MgHgCd2Se4 (space group P2221), 2 + 2 superlattice
functional: PET-OMat-S+D3(BJ) (machine-learned potential)
compression modulus: 49 GPa

Ti6WIr5 (space group Cmmm)
functional: PBEsol+SOC
remark: doubtful: it includes the strain energy of another functional's geometry
E_f: -0.7 eV per atom

LaPd2SbP (space group P4/nmm)
functional: OFR2
remark: doubtful: it includes the strain energy of another functional's geometry
E_f: -1.0 eV per atom

AuIn (space group P63/mmc)
functional: AM05
N(E) within ~0.4 eV of EF: 0.429 states/eV per atom

HfVNi2Ge2 (space group Pmm2), superlattice, 2/2 stacking
functional: PBEsol
N(E) within ~0.4 eV of EF: 0.760 states/eV per atom
spin polarization near the Fermi level: 6.48 %
largest atomic spin magnetic moment: 0.272 μB

Y3ZnN (space group Pm-3m)
functional: optB88-vdW
N(E) within ~0.4 eV of EF: 0.807 states/eV per atom

MoRuSi (space group Pnma)
functional: r2SCAN
E_f: -0.4 eV per atom

Cr2NiB2 (space group Immm)
functional: MACE-MPA-0 (machine-learned potential)
volume per atom: 9 Å3/atom

BaAuSn (space group Pnma)
functional: r2SCAN
E_f: -0.8 eV per atom

Sn4SSe3 (space group Pm)
functional: r²SCAN+rVV10
density: 5.781 g/cc
nearest-neighbor distance averaged over all atoms: 2.713 Å
unit-cell edge length a: 4.551 Å
lattice parameter b: 4.086 Å
c-axis length: 11.49 Å
lattice angle β of the conventional cell: 90.12 °

InGaSe2, ultrathin sheet, bilayer, parallel stacking, Se over Se
functional: SCAN
remark: doubtful
ionization potential (IP): 5.7 eV

Ru2SiGe (space group R-3m), superlattice, 2/2 stacking
functional: PBEsol
N(E) within ~0.4 eV of EF: 0.198 states/eV per atom